Simulation summary

With DFT-r2SCAN, we obtain for monoclinic CaGdAl$_{3}$O$_{7}$ [P2$_{1}$] an effective density of states in the valence band at 300 K of 5.4e+20 cm^-3, a ΔE to next VB (same spin) of 0.00 eV and an energy distance to the opposite-spin VBM of 0.06 eV.
Calculations on Nb10Ge6S [P-31m] with DFT-r2SCAN yield a ⟨q$_{Bader}$⟩(Nb) of 0.88 e, a ⟨q$_{Bader}$⟩(Ge) of -1.21 e and a ⟨q$_{Bader}$⟩(S) of -1.47 e.
Calculations on monoclinic YAu$_{8}$Al$_{2}$ [C2/m] with DFT-r2SCAN yield an average volume per atom of 18.2 Å^3/atom.
With r2SCAN+rVV10 shifted to the HSE06 gap, we obtain for CmSeI [Pmmn] a direct-transition absorption onset at α = 1 × 10⁴ cm⁻¹ of 3.20 eV, a computed absorption onset energy minus bandgap of 0.12 eV, a direct-transition absorption onset at α = 10 × 10⁴ cm⁻¹ of 3.31 eV, a 589 nm absorption coefficient due to k-conserving transitions of 0.00 per μm and a photovoltaic efficiency limit of a 0.5 μm film from direct optical transitions of 2.8 %.
With DFT-r2SCAN, we obtain for Li₂GdDyF₈ [I-4] a site-projected moment m(Gd), neglecting Dy-4f moments of 6.87 μ_B.
With r2SCAN + spin-orbit coupling, we obtain for RbZnPO4 [P21] a r2SCAN gap with SOC of 4.49 eV.
Calculations on Fe₂PdI₈ [C2/m] with r2SCAN+U+rVV10 yield a m$_{h}$ at 39° to [001] of 1.5 mₑ, a m$_{h}$* along b of 5.7 mₑ and an effective mass of holes at 39° to the bc-plane normal of 17 mₑ.
Calculations on tetragonal InThNS$_{2}$ [P4/nmm] with DFT-r2SCAN yield a minimum Th–N interatomic distance of 2.33 Å and a minimum In–S interatomic distance of 2.38 Å.